crystal, space group, theory, result
Ta-Cr-Ga compound Ta3Cr8Ga, P3m1, r2SCAN, real permittivity ε′ at 633 nm 8.5; imaginary part of the relative permittivity at 633 nm 35
bismuth iridium oxide (Bi5Ir2O12), C2/m, HSE06, conduction-band effective mass along the lightest axis 0.49 mₑ; largest eigenvalue of the electron effective-mass tensor 7.5 mₑ; electron effective mass mn* (density of states) 2.9 mₑ; conduction-band effective DOS at 300 K 1.2e+20 cm⁻³; mh 0.77 mₑ; hole effective mass along the lightest direction 0.42 mₑ
cesium aluminum fluoride (Cs2AlF6), Fm-3m, r2SCAN, saturation magnetization 0.065 T
Mg6ZnVO8, P4/mmm, r2SCAN+U, average net Bader charge per Mg atom 1.75 e; average net Bader charge per Zn atom 1.31 e; average net Bader charge per V atom 1.46 e; average net Bader charge per O atom -1.66 e